Calculated properties

Ge3C [No. 160] by PET-OMAD-S (machine-learned potential) (remark: without LO-TO splitting) => maximum zone-center phonon frequency (no LO-TO splitting) 612 cm-1
AlBAs2 [No. 160] by DFT-PBEsol => lowest optical-branch frequency at the BZ center (negative for an imaginary mode) 84.90 cm-1